First-principles data

Task: estimate the r²SCAN+rVV10 result for a neutral P atom on C's site in H-covered diamond(111) (0.88 nm² supercell) (remark: a carrier lies partly on the slab's underside; a state is metallic, and so sensitive to the k-mesh).
Answer: mean length of the P atom's bonds to the host (in the second atomic layer) 1.72 Å, mean length of the P atom's bonds to the host (in the third atomic layer) 1.71 Å, mean length of the P atom's bonds to the host (in the fourth atomic layer) 1.69 Å and mean length of the P atom's bonds to the host (in the eighth atomic layer) 1.69 Å